{"formula": "gaseous GeBr2", "xc": "PBE0-D3(BJ)", "Ge-Br distance (centre to ligand) [Å]": 2.337, "intrinsic atomic orbital charge on the central Ge [e]": 0.48, "Bader charge on the central Ge [e]": 0.99}
{"formula": "gaseous GeBr3⁻", "case": "singlet, anion of: tribromogermyl radical", "xc": "ωB97X-D3(BJ)", "Ge-Br distance (center to ligand) [Å]": 2.444, "smallest Br-Ge-Br angle [degrees]": 97, "largest Br-Ge-Br angle [degrees]": 98}